DFT results

Within r2SCAN with HSE06 band edges, Gd at the Y position in YAG (YAG) (Ia-3d) (at the chemical-potential limit giving the lowest formation energy, Δμ(Gd) = -8.15 eV, Δμ(Y) = -8.43 eV (elemental references)) (remark: the guest's 4f shell is frozen; not checked against measurements) is found to have a formation energy at the VBM for charge state 0 of 0.01 eV and an E_form (EF at midgap) of 0.01 eV.

the reaction Co(CH3N(CH2)CH2CH2N(CH3)CH3)* → Co* + CH3N(CH2)CH2CH2N(CH3)CH3* on Al/Co-terminated CoAl(110) precovered with 4.4 AlCl per nm² (A = 0.91 nm²) was studied in rev-vdW-DF2 (remark: a lower path may have been missed; DFT didn't follow the whole path), where its dTS(Co-N), breaking bond equals 3.05 Å, its absolute value of the transition-state imaginary frequency, frozen slab equals 86 1/cm, its total net Bader charge of the adsorbed species in the TS geometry equals -1.06 e and its ΔZPE‡ (forward) equals -0.09 eV.

An N atom (in C6H17HfN3; bonded to 2 C and Hf; one of 2 alike) of reacted Hf(NMe2)4 (split into C6H17HfN3 (on N and Si), H (on N) and C2H6N (on Si)) on bare β-Si3N4(10-10) (coverage 0.76 per nm²) was studied in HSE06 ΔSCF on r2SCAN+rVV10 geometries (remark: not checked against measurements; other products may be lower), where its N 1s XPS chemical shift vs. N bonded to 2 C and one Hf in gaseous tetrakis(dimethylamido)hafnium equals 1.01 eV.

Within r²SCAN, yttrium oxide (Ia-3) (bixbyite structure, uniaxial tension along [100], other stresses relaxed) is found to have a minimum eigenvalue of the acoustic tensor at 12.5% tensile strain of 24.6 GPa and a minimum eigenvalue of the acoustic tensor at 17.5% tensile strain of 14.8 GPa.

Ga at the Ta position in Ta4N5 (I4/m) was studied in r²SCAN (remark: not checked against measurements), where its dissolution energy of Ga with elemental bulk Ga and Ta as reference states equals 2.92 eV.

Within LAK on r2SCAN geometries, an In atom (bonded to 5 O; to 6 O without the defect; 2.47 Å from the defect) at an O vacancy (charge +2; the missing O was bonded to 1 In and 3 Zn; nearest metals Zn at 1.8 Å, In at 2.5 Å, Zn at 2.5 Å, Zn at 2.6 Å and In at 3.3 Å) in amorphous In-Zn oxide (In:Zn = 1:2) (remark: such values missed their lab check, which had only other elements; a learned potential made the glass; includes a lasting rearrangement of the glass) is found to have a ¹¹⁵In quadrupolar coupling constant C_Q of 79 MHz.

Within PBEsol on rescaled r2SCAN geometries, the H_i-O_i defect pair in rhodium (Fm-3m) (108-atom host supercell) (remark: not checked against measurements) is found to have a binding energy of the lowest-energy configuration found (positive = attractive) of 0.008 eV.

Within optB88-vdW//rev-vdW-DF2, the elementary step Al(CH3)3* + RuCl2(CO)3* → Al(CH3)3Cl* + RuCl(CO)3* on Al/Ru-terminated RuAl(110) (remark: this method puts whole depositions too far uphill) is found to have a reaction energy with each species adsorbed separately of 0.09 eV.

the dissociation of adsorbed 1,3-cyclohexadiene into adsorbed cyclo[CH2CHCHCHCHCH] and adsorbed H on Cu(111) (chd: 1,3-cyclohexadiene) was studied in rev-vdW-DF2 (remark: this method missed its lab check), where its ETS − EIS, with the adsorbed reactant as initial state equals 0.70 eV and its ETS − E(gas-phase reactant) equals 0.01 eV.

Within LAK on r2SCAN geometries, a Ga atom (bonded to 4 O; 2.97 Å from the defect) at an O vacancy (charge +2; the missing O was bonded to 2 Ga and 1 Zn; nearest metals Zn at 2.0 Å, Ga at 2.4 Å, Ga at 3.0 Å, Zn at 3.5 Å and In at 3.6 Å) in amorphous In-Ga-Zn oxide (In:Ga:Zn = 1:4:1) (remark: such values missed their lab check; a learned potential made the glass; the sign means little, as η is near 1) is found to have a nuclear quadrupole coupling constant C_Q of ⁷¹Ga of 19.8 MHz.

Within r²SCAN, an O atom (bonded to 4 In; 3.65 Å from the defect) at an O vacancy (charge 0; the missing O was bonded to 4 In; nearest metals In at 1.7 Å, In at 2.2 Å, In at 2.3 Å, In at 2.6 Å and In at 3.8 Å) in amorphous-phase In2O3 (remark: such values missed their lab check; a learned potential made the glass; it may ionize in a larger cell; includes a lasting rearrangement of the glass) is found to have a ¹⁷O NMR quadrupolar coupling parameter C_Q of 2.86 MHz and an electric field gradient asymmetry parameter of 0.75.

Randomly distributed substitutional W on Al sites in copper dialuminide (I4/mcm) (c = 2.9/100 per lattice site, or 4% relative to Al sites only) was studied in PBEsol, where its density of states at the Fermi level equals 0.36 states/(eV atom).

An O atom (neighbours In at 2.04 Å (which has 6 O), In at 2.07 Å (5 O), In at 2.12 Å (6 O); 2.58 Å from the defect) at an O vacancy (charge 0; the missing O was bonded to 3 In and 1 Ga; nearest metals Ga at 1.6 Å, In at 2.0 Å, In at 2.6 Å, In at 2.6 Å and In at 3.6 Å) in amorphous In-Ga-Zn oxide (In:Ga:Zn = 3:2:1) was studied in LAK with a full core hole on r2SCAN geometries (remark: such values missed their lab check; a learned potential made the glass), where its O K-edge NEXAFS onset shift referenced to the same atom without the defect equals -0.22 eV and its defect-induced shift of the same atom's O K-edge absorption centroid equals -0.10 eV.

Within r2SCAN+rVV10//rev-vdW-DF2, the reaction Ta((CH3)3CN)(N(CH3)2)* → Ta(N(CH3)2)* + (CH3)3CN* on Al-terminated Al3Ta(110) precovered with 17.2 Al per nm² (1.4 nm² cell) (remark: the same calculation in rev-vdW-DF2 missed its lab check on clean surfaces' barriers; the surface itself rearranges; the barrier may be too high, as the path starts above the reactants' lowest state; the saddle has no imaginary mode on a rigid slab; a lower path, on which other bonds change too, may exist) is found to have an ETS − EIS, with the adsorbed reactant as initial state of 1.03 eV.

GaN(10-10) with NH2 singly capping each uppermost Ga and H singly capping each uppermost N, 2.0 NH2 per nm² of which are substituted by Br (cell area 0.99 nm²) was studied in r2SCAN+rVV10, where its mean Bader charge of added Br bonded to 1 Ga equals -0.59 e and its mean Br-Ga bond length for added bromine bonded to 1 Ga equals 2.371 Å.

Within r2SCAN+rVV10 on rev-vdW-DF2 geometries, an ordered monolayer of the carboxylic acid C7H6O2 (R-COOH → RCOO* + ½ H2, R = phenyl) on clean Pt(111) (remark: this kind of calculation missed its lab check) is found to have a packing density with the lowest energy per molecule among 3.75, 4.28 and 5 of 5.00 molecules/nm².

A surface P atom (bonded to 3 In, and to O of the adsorbate; 0.2 Å below the adsorbate-free surface's top heavy atom; one of 2 alike) beside intact adsorbed RuO4 on clean InP(110) surface (at a coverage of 0.68/nm²) was studied in HSE06 ΔSCF on r2SCAN+rVV10 geometries (remark: its lab check passed, but had no case like this; partly dissociated, with a bond stretched by over 18%; at best metastable, as a reacted form is lower), where its BE(P 2p3/2) relative to E_vac of the surface prior to adsorption (single-line experimental calibration) equals 134.70 eV and its binding energy offset of the phosphorus 2p3/2 photoemission peak from the substrate's own peak equals 1.36 eV.

Within rev-vdW-DF2, an ordered monolayer of the thiol C7H8S (R-SH → RS* + ½ H2, R = benzyl) on pristine NiAl(110) (areal density 4.33 nm⁻², 2-molecule supercell) (remark: not checked against measurements) is found to have an average reaction energy per adsorbate (uncoated surface and gas as reference, negative = favourable) of -1.57 eV, an area-normalised energy of reaction between the uncoated substrate and the vapour (negative when exothermic) of -6.8 eV/nm² and a Φ_bare of 4.92 eV.

Within r2SCAN+rVV10, the reaction Si2H6(g) + H* → Si2H5* + H2(g) (exchange with a surface group; the molecule's Si atom gives one of its own H atoms to the leaving group, and takes the surface's) at a surface Ge atom on H/Ge(001)-(2×1) (surface supercell of 2.56 nm²) (remark: not checked against measurements) is found to have an adsorption energy prior to reaction, negative for binding of -0.37 eV, an E_rxn (separated products vs. separated reactants) of -0.46 eV, an energy change from separated reactants to products still adsorbed on the surface of -0.50 eV and a desorption energy E_des (gaseous product) of 0.05 eV.

the reaction of HfH2(CH3O)2 with H2 to form HfH3(CH3O) and CH3OH in the gas phase was studied in PW6B95-D3(BJ)//ωB97X-D3(BJ) (remark: the same calculation in ωB97M-V missed its lab check on transition metals' reaction enthalpies), where its molar reaction enthalpy ΔrH at T = 298 K equals 199.0 kJ mol⁻¹.

Within HSE06, 2 H at a regular Ge–Ge bond near the interface of GeO2 on Ge(001) [model 2] (Ge side of interface 1, d = 0.0 Å) (remark: one site in one model; the defect moves or rebonds away from this site) is found to have a net spin moment of the cell at charge 0 of 0.00 μ_B.

Within harmonic transition-state theory on optB88-vdW//rev-vdW-DF2, Ni(CH2CHCH2)2* → Ni(CH2CHCH2)(CH2CHCH)* + H* on Cl-precovered, Si-terminated NiSi2(111) (7.8 Cl/nm²) (A = 1.15 nm²) (remark: the same calculation in rev-vdW-DF2 missed its lab check on clean surfaces' barriers; it may split as it lands; the surface itself rearranges; the layer rearranges into a higher form than its reference, and a lower one may exist; may be too fast, as any rise to the separated fragments isn't counted) is found to have a log10 of the forward rate coefficient in s⁻¹ at 200 °C of -9.7, a log10 of the forward rate coefficient in s⁻¹ at 300 °C of -5.9 and a log10 of the forward rate coefficient in s⁻¹ at 400 °C of -3.2.

Within transition-state theory on r2SCAN+rVV10, the reaction Ge-S + HCl → Ge-Cl + H-S of one molecule with one Ge-S bond in vitreous GeS2 (representative scissile bond of 2.22 Å, attacked Ge center 4-fold coordinated by S, departing S 2-fold by Ge with a bond angle of 106°) (remark: not checked against measurements; a learned potential made the glass; no tunnelling or back reaction) is found to have a decadic logarithm of the kinetic prefactor in s⁻¹ with the zero-point vibrational term at 25 °C of 13.3, a log10 rate coefficient (s⁻¹, molecule already at the bond, 400 °C) of 3.9, a log10 of the rate in s⁻¹, normalized per bond, at the equilibrium gas loading for 1 bar and 400 °C of -0.6, a decadic logarithm of the kinetic prefactor in s⁻¹ with the zero-point vibrational term at 400 °C of 13.0, a log10 rate coefficient (s⁻¹, molecule already at the bond, 900 °C) of 7.7 and a log10 of the rate in s⁻¹, normalized per bond, at the equilibrium gas loading for 1 bar and 900 °C of 2.3.

a single Ni adatom at an A step (with a square microfacet) of Pd(111) was studied in PBEsol, where its distance to the nearest Pd atom at the step's foot equals 2.41 Å, its Bader charge at the foot of the step equals 0.28 e and its magnitude of the Hirshfeld-partitioned spin moment at the step foot equals 1.05 μ_B.

Sb-for-Si substitution at the CSL interface of B20 CoSi(001) and TiN(111) (N-terminated) (solute coverage 1 atom per 1.15 nm², 6:15 coincidence cell, 0° rotation, TiN strained 1.5% and -2.4%) was studied in PBEsol (remark: not checked against measurements; an idealized interface, with no sites tried inside the TiN; the interface was relaxed in a higher electronic state), where its min E_seg vs. substitutional solute in bulk CoSi (E_seg < 0: segregation favored) equals -1.42 eV.

Within PBEsol on HSE06 geometries, Cu on Hf's site in HfSiO4 (I41/amd) (charge +1, spin 2, about C1 symmetry, nucleus: Si with 4 O at 1.60 to 1.71 Å, 4.11 Å from the atom with the most spin) (remark: a lower, rearranged state exists; the isotropic part lacks core polarization) is found to have a ²⁹Si isotropic hyperfine coupling constant of 5.28 MHz and an A_dip(²⁹Si) (A∥ = A_iso + 2A_dip) of -0.34 MHz.

The reaction O-InMe2* + MeOH → O-InMe(OMe)* + CH4 (co-reactant's ligand exchange; following O-H* + InMe3 → O-InMe2* + CH4; the grafted In is bonded to one O and one OH of the surface) on α-cristobalite SiO2(101) at a hydroxyl coverage of 4.9 nm⁻² (one OH per silanol Si) (simulation cell of area 1.63 nm²) was studied in HSE06-D3(BJ)//r2SCAN+rVV10 (remark: not checked against measurements), where its adsorption energy prior to reaction (negative values indicate binding) equals -0.89 eV, its energy of reaction ΔEr (reactants and products both separated) equals -0.90 eV, its relative energy of the adsorbed product state before desorption (separated reactants = 0) equals -1.03 eV and its desorption energy of the gaseous byproduct equals 0.13 eV.

Na at the Zn position paired with Ag at the Zn position in B4 zinc oxide (charge -1, spin 1/2, about Cs symmetry, nucleus: O with 2 Zn at 1.92 Å, 1 Ag at 2.02 Å and 1 Na at 2.25 Å, 2.02 Å from the atom with the most spin) was studied in DD-PBE0 on HSE06 geometries (remark: sensitive to the k-mesh), where its ¹⁷O A_iso equals -34.4 MHz, its ¹⁷O anisotropic hfi parameter (A∥ − a)/2 equals -45.8 MHz, its CQ(¹⁷O) equals -5.76 MHz and its site spin magnetisation (Voronoi-cell integration) equals 0.282 electrons.

The Cl–vacancy complex in niobium (Im-3m) (Cl coordinated by 5 Nb, vacancy formation energy included, Cl referenced to gas-phase Cl2) was studied in r2SCAN+rVV10 on rescaled r2SCAN geometries (remark: not checked against measurements), where its solution energy without ZPE correction equals 0.78 eV and its dissolution energy with r2SCAN zero-point correction equals 0.80 eV.

The reaction Si-O + HBr → Si-Br + H-O of one molecule with one Si-O bond in SiO2 (amorphous, Si:OH = 6:1, model formula Si36O75H6) (one scissile bond of 1.64 Å selected for a low-lying transition state, with 4 O around the target Si and 2 Si around the leaving O, whose other bond is at 125° to it) was studied in PBE0-D3(BJ) on r2SCAN+rVV10 geometries (remark: not checked against measurements; the glass is a bond-switching model), where its pre-reaction complex (PRC) formation energy from the free gas molecule and the empty glass host equals -0.51 eV.

Vanadium at the Si position paired with Cl at the C position in 4H-silicon carbide (P6_3mc) (4H polytype, charge +2, spin 1, on the quasi-cubic site of C and the quasi-cubic site of Si, about C3v symmetry, nucleus: Si with 4 C at 1.84 to 1.91 Å, 3.17 Å from the atom with the most spin, mean of 6 alike) was studied in r2SCAN on HSE06 geometries, where its site spin magnetisation (Voronoi-cell integration) equals 0.006 electrons.

the aqueous cleavage of the Si-N bond of SiF3-NHSi(OH)3 (a cluster model of silicon nitride) by water (helped by H3PO4) (3 further explicit waters, etchant at 1 mol/L, an alternative to the lowest path found, associative path) was studied in ωB97M-V/SMD//B3LYP-D4 (remark: this method missed its lab check; ωB97M-V's Si-N barriers are far below those from measured etch rates), where its largest free energy barrier at 25 °C measured from the reactants or any preceding minimum equals 63.6 kJ mol⁻¹.